Computed values

Formula & System & Method & Remark & Result \\
\hline
O vacancy with added NH near the a-HfO$_2$/a-SiO$_2$ interface & within non-crystalline HfO$_2$, 0.3 Å from interface no. 1 & HSE06 hybrid DFT & one site in one model; this method missed its lab check & trap energy E$_T$ − E$_V$ for the +2/0 transition, with respect to the a-HfO$_2$ valence band 1.11 eV \\
near-interface C_Si defect in SiO$_2$/4H-SiC(11$\bar{2}$0) & 4-fold C-coordinated site in 4H-SiC, 2.3 Å away from interface 1 & r2SCAN meta-GGA & one site in one model; the same calculation in HSE06 missed its lab check & spacing of the (q/q−1) and (q+1/q) charge transition levels, U_eff = ε(q/q−1) − ε(q+1/q), at q = 0 3.80 eV \\
second transition state in the aqueous cleavage of the Si-O bond of Si(OH)2-O in the ring Si(OH)2O(SiH2O)2 (a cluster model of strained SiO2) by F⁻ with NH4⁺ & 3 further explicit waters, etchant at 1 mol/L, its parts already together, associative path; at this point: Si-O breaks & ωB97M-V/SMD//B3LYP-D4 & - & Si–O(leaving group) Wiberg bond index 0.20; IAO charge on the central Si atom 1.96 e; leaving-oxygen IAO charge -1.07 e \\
wurtzite GaN with Be on 12.5% of the cation sites and Ti on 12.5% of the cation sites & stress-free, one quasi-random Ga36Be6Ti6N48 cell & HSE06 on r²SCAN+rVV10 geometries & this method missed its lab check & computed electronic band gap (counting any defect levels) 2.7 eV \\